{"formula": "Sn3Pd6Sr3As2P", "sg": "Fmm2", "xc": "DFT (PBEsol)", "density of states within about 0.4 eV of the Fermi level [states/eV per atom]": 0.456, "energy of mixing from SrPd2SnP and SrPd2SnAs in the I4mm structure [meV/atom]": -3.453}
{"formula": "Y3PtZn3Si2", "case": "(10-10) film, about 12 Å thick (on the ordered crystal's own axes), with La for the outermost Y", "xc": "HSE12", "density of states within about 0.2 eV of the Fermi level [states/eV per atom]": 0.351}
{"formula": "wurtzite CdSe", "sg": "P63mc", "case": "(10-10) surface, 7.5 Å film", "xc": "HSE06@PBE", "calculated smallest direct gap [eV]": 2.099, "measured": "bulk CdSe (P63mc): band gap 1.7 eV (300 K)"}
{"formula": "Ca2Pt3CuGa4", "sg": "P-4m2", "case": "La substituting for Ca, 1 in 8", "xc": "HSEsol", "density of states within about 0.4 eV of the Fermi level [states/eV per atom]": 0.388}
{"formula": "Al3RuSc2(10-10)", "sg": "P63/mmc", "case": "film 4.6 angstroms in thickness", "xc": "r2SCAN+SOC", "work function [eV]": 3.53}
{"formula": "ordered In0.5Ga0.5P", "sg": "Pmc21", "xc": "HSE12s", "calculated smallest direct gap [eV]": 1.886, "measured": "In0.5Ga0.5P (alloy, F-43m): band gap 1.9 eV (298 K, direct, random alloy (disordered Ga/In))"}
{"formula": "pyrite-type FeF2", "case": "point defect Cu_Fe, on 1 of 16 sublattice sites", "xc": "DFT (PBEsol)", "substitution energy [eV]": 0.09}
{"formula": "TiWRh3Co3", "sg": "P-4m2", "case": "neutral Co vacancy (next to 4 Co, 4 Rh and 4 W), 32-atom cell, from the pure elements", "xc": "TM", "remark": "doubtful: it includes the strain energy of another functional's geometry", "formation energy [eV]": 2.70}
{"formula": "MgB7", "sg": "C2/m", "case": "point defect Sb_Mg (12-fold site), on 1 of 8 sublattice sites", "xc": "PBEsol+D3(BJ)", "calculated gap between filled and empty levels [eV]": 0.000}
{"formula": "Ni5Co4Fe4", "sg": "I4/m", "case": "point defect Va_Fe (q = 0), 26-site supercell", "xc": "r2SCAN meta-GGA", "density of states within about 0.4 eV of the Fermi level [states/eV per atom]": 0.649, "spin polarisation near the Fermi level [%]": -59.12, "net spin moment of the cell [μB]": 42.1, "largest spin moment on one atom [μB]": 3.105}
{"formula": "GaPtSi", "sg": "F-43m", "xc": "r2SCAN+SOC", "remark": "doubtful", "density of states within about 0.4 eV of the Fermi level [states/eV per atom]": 0.341}
{"formula": "AlAuTi", "sg": "F-43m", "xc": "r2SCAN+D3(BJ)-ATM", "volume [Å³/atom]": 18.5}
{"formula": "WAs2", "sg": "C2/m", "case": "point defect Au_W, on 1 of 12 sublattice sites", "xc": "r2SCAN meta-GGA", "density of states within about 0.4 eV of the Fermi level [states/eV per atom]": 0.403}
{"formula": "Ga2Co3Fe(110)", "sg": "P4/mmm", "case": "film 8.0 angstroms in thickness", "xc": "HSE06 hybrid DFT", "calculated band gap [eV]": 0.00}
{"formula": "AlNbO4", "sg": "P2/c", "xc": "HSE06 hybrid DFT", "calculated band gap [eV]": 4.86}
{"formula": "CuGePSe", "sg": "R3m", "case": "Sb substituting for Se, 1 in 13", "xc": "HSE06 hybrid DFT", "density of states within about 0.4 eV of the Fermi level [states/eV per atom]": 0.148}
{"formula": "L12 Cu3Au", "sg": "Pm-3m", "case": "point defect Al_Cu, on 1 of 24 sublattice sites", "xc": "SevenNet-l3i5 (machine-learned potential)", "substitution energy [eV]": -0.81}
{"formula": "Al2Ga2AsSb3", "sg": "Cm", "case": "point defect Ga_i (q = 0), 48-atom cell, chemical potentials of the pure elements", "xc": "r2SCAN+D3(BJ)", "remark": "doubtful: it includes the strain energy of another functional's geometry", "formation energy [eV]": 1.80}
{"formula": "Fe2Al", "sg": "I41/amd", "case": "(001) surface, 16.7 Å film", "xc": "GAM", "remark": "doubtful: it includes the strain energy of another functional's geometry", "surface energy [J/m2]": 2.39}
{"formula": "GaZn3Ni3", "sg": "R-3m", "case": "point defect Hg_Ga, on 1 of 4 sublattice sites", "xc": "PET-OMat-S (machine-learned potential)", "substitution energy [eV]": 1.07}
{"formula": "Si2GeSn", "sg": "Pmm2", "case": "Sb substituting for Sn (next to 2 Ge and 2 Sn), 1 in 8", "xc": "optPBE-vdW", "density of states within about 0.4 eV of the Fermi level [states/eV per atom]": 0.201}
{"formula": "KCl2", "sg": "C2/m", "xc": "PET-OMat-S (machine-learned potential)", "volume [Å³/atom]": 33.7}
{"formula": "Cu2NpGe2", "sg": "I4/mmm", "case": "point defect Ni_Cu, on 1 of 10 sublattice sites", "xc": "r2SCAN meta-GGA", "remark": "doubtful: it includes the strain energy of another functional's geometry", "substitution energy [eV]": -0.20}
{"formula": "ordered MgS0.8Se0.2", "sg": "I4/mmm", "case": "point defect Au_Mg (next to 2 S and 4 Se), on 1 of 25 sublattice sites", "xc": "DSH", "calculated widest gap near the Fermi level [eV]": 1.498, "calculated gap between filled and empty levels [eV]": 0.000}